First-principles data

compound & space group & functional & magnetic moment [μB/atom] \\
\hline
TaMnSb & I4/mmm & r2SCAN meta-GGA & 1.3 \\
Ba2SnAs4 & I-42d & r2SCAN meta-GGA & 0.0 \\
CsRbTe & F-43m & r2SCAN+rVV10 & 0.0 \\
Mg6ZnVO8 & P4/mmm & r2SCAN+U & 0.0 \\
B1 scandium antimonide & - & r2SCAN meta-GGA & 0.0 \\
Cd2In2Se5 & R3m & r2SCAN+rVV10 & 0.0 \\
Ti4Si3As5 & P-42m & r2SCAN meta-GGA & 0.0 \\
Sc5PS4 & Immm & r2SCAN meta-GGA & 0.0 \\
SrScGaGeO6 & P21/c & r2SCAN meta-GGA & 0.0 \\
Mg2NiRh & Fm-3m & r2SCAN meta-GGA & 0.0 \\
NaCaSnSbO6 & R-3 & r2SCAN meta-GGA & 0.0 \\
TiAl2Ge & I-4m2 & DFT-LDA & 0.0 \\
CsLiTiAs2 & I-4m2 & r2SCAN+rVV10 & 0.0 \\
TlBi2B5O12 & Pnma & HSE06+D3 & 0.0 \\
CaTa6O16 & Pm & r2SCAN meta-GGA & 0.0 \\
Cu4ZrTe4 & I-42m & r2SCAN+rVV10 & 0.0 \\